{"formula": "cubic BN", "case": "O on the N site (O_N), in the growth that favours it most", "xc": "r²SCAN with HSE06 band edges", "remark": "further charges may be stable", "E_form (E_F at midgap) [eV]": 1.33}